Computed values

tetragonal SnWO5 in I4mm
functional: MACE-MPA-0 (machine-learned potential)
average volume per atom: 19.4 Å3/atom